| Formula | Symmetry | Functional | Formation enthalpy [eV per atom] |
|---|---|---|---|
| KSrBi | P4/nmm | PET-OMAD-S+D3(BJ) (machine-learned potential) | -0.67 |